Computed values

At the r²SCAN level, Al2Te3Se2 (Cm) shows a volume of 30.4 Å³ per atom. At the r²SCAN level, SrTiV2O8 (P-3m1) (in the SrHfV2O8 lattice) shows a calculated smallest direct gap of 2.615 eV. At the r2SCAN+SOC level, ScZrZn4Ga2 (P-6m2) shows a formation energy of -0.27 eV per atom. According to r²SCAN, CaZn5O6 (P31m) has an electron effective mass of 0.25 electron masses. According to PET-OMat-S+D3(BJ) (machine-learned potential), beta-InSe (P63/mmc) (ε_[1-100] = +2%, uniaxial) has a lowest optical phonon at the zone centre (negative if imaginary) of 16.58 cm⁻¹. At the HSE12 level, KCuSe (P63/mmc) shows a calculated smallest direct gap of 1.695 eV. At the HSE06 level, CaPdGa2Si (I4mm) shows a volume of 18.6 Å³ per atom. At the MACE-MPA-0 (machine-learned potential) level, BaSrCdB2O6 (Cm) (remark: without LO-TO splitting) shows a highest zone-center phonon of 1188 cm⁻¹. At the PET-OMat-S (machine-learned potential) level, NbCo5 (P-62m) shows a formation energy of -0.02 eV per atom. According to r²SCAN, Ba2Sr2AsSbI2 (P2/m) has an electron effective mass of 0.42 electron masses. At the r²SCAN level, Co2NiZnN (P4/mmm) shows a magnetic moment of 0.62 μB per atom. At the LDA level, B2AsP (P-4m2) shows a calculated smallest direct gap of 1.291 eV.